Calculated properties

* SiO2, (100) film, about 8 Å thick, with S for the outermost O: GGA-PBE ionization potential 4.36 eV